DFT results

When the (100) surface of rock-salt NbC (space group Fm-3m) is calculated with RPBE (remark: on (100), with the saddle 1.36 eV below the gas), the RPBE energy barrier for dissociative chemisorption of O<sub>2</sub>(g) is 0.00 eV.
We ran the study of a molecule's splitting in DFT (RPBE, on a path from the gas that only a learned potential relaxed) on a ZrPdSb(210) slab (space group Pnma) (remark: on (210)) and found that its RPBE energy barrier for dissociative chemisorption of O<sub>2</sub>(g) is 0.00 eV.
When the (112) surface of Ag8Zn2Ga (space group C2/m) is calculated with RPBE (remark: on (112), nearest to Zn), the RPBE energy barrier for dissociative chemisorption of O<sub>2</sub>(g) is 0.06 eV.
We ran RPBE on a Fe<sub>2</sub>Ir<sub>3</sub>(0001) slab (space group R-3m) (remark: on (0001), nearest to Ir) and found that its RPBE energy barrier for dissociative chemisorption of O<sub>2</sub>(g) is 0.21 eV.